DFT results

MnFeO₃ (space group Cc), start: r²SCAN by DFT (r²SCAN) => r2SCAN mean-field band gap underlying one-shot GW 0.61 eV
CsAuS (space group Pnma) by HSEsol => formation enthalpy -0.84 eV per atom
Tb₂SF₄ (space group R3̄m) by PBE (remark: 4f moments left out) => total magnetic moment per atom 0.00 μB/atom
Pb₃ZrS₂ (space group P3̄m1) by r²SCAN => mean atomic volume 27.5 Å^3/atom
BaNiSi (space group P4/nmm) by r²SCAN+rVV10 => mass density 4.68 g/cm³, energy above the convex hull of competing phases 16 meV/atom, crystal binding energy relative to isolated atoms 4.50 eV per atom, electronic DOS g(EF) 0.52 per eV per atom
NbCuBe4 (space group Cmmm) by r²SCAN => total magnetic moment per atom 0.00 μB/atom
NaTm(SO₄)₂ (space group P2₁/m) by r²SCAN => mass density 4.29 g/cm³, energy above the convex hull of competing phases -18 meV/atom
RbBa2Nb3O10 (space group Amm2) by r²SCAN, harmonic => lowest zone-centre optical mode frequency calculated with r2SCAN (negative if imaginary) -152 1/cm, highest zone-centre mode frequency from r²SCAN, neglecting LO–TO splitting 891 1/cm, minimum r2SCAN phonon frequency at cell-doubling zone-boundary points (negative if imaginary) -150 1/cm, r2SCAN most negative phonon frequency (0 if no imaginary modes) -152 1/cm, highest lattice vibrational frequency from the r2SCAN meta-GGA 917 1/cm